- CF2 on the unpassivated, W-terminated (0001) surface of WC, molecular adsorption, coverage 1.14 nm⁻²: r2SCAN+rVV10 (remark: at best metastable, as a reacted form is lower in r2SCAN+rVV10) shortest bond from adsorbate F to surface W 2.34 Å, shortest bond from adsorbate C to surface W 2.10 Å, largest change in C-F bond length on adsorption 0.130 Å